DFT results

Formula  Symmetry  Case  expt.  Functional  Result
CdO6Sn5  -  freestanding sheet  -  PBE+D3(BJ)+U  calculated direct band gap 1.544 eV
WZrSeTe3  P3m1  -  -  MS2  average DOS within approximately ±0.2 eV of the Fermi level 0.294 states/eV per atom
hexagonal perovskite cesium magnesium chloride  -  +1.5% uniaxial deformation along [0001]  -  DFT-PBE  lowest optical phonon frequency at Γ (imaginary shown as negative) 26.00 cm^-1; ε_∞ (isotropic average) 2.609; orientationally averaged refractive index in the long-wavelength limit 1.615; birefringence (n_e − n_o) 0.017
GaInSe2  R3m  +1.2% uniaxial deformation along [11-20]  -  SevenNet-l3i5+D3(BJ) (machine-learned potential)  V/N 27 Å3/atom
GeO6PbTi2  I4mm  under biaxial strain of -1% in the (001) plane  -  DFT-PBE  strain along the (001) plane normal 1.679 %
β-quartz germania  -  -  GeO2 (amorphous): formation enthalpy = -128.4 kcal/mol, or -1.856 eV/atom (298 K)  PBE+D3(BJ)  E_form -1.5 eV/atom
CuGeMg2O4  Cm  +0.75% uniaxial deformation along [001]  -  DFT (LDA)  average DOS within approximately ±0.2 eV of the Fermi level 0.332 states/eV per atom
BrITl2  P4/mmm  -  -  PET-MAD-S 1.6 (machine-learned potential)  second-order elastic constant C44 11.28 GPa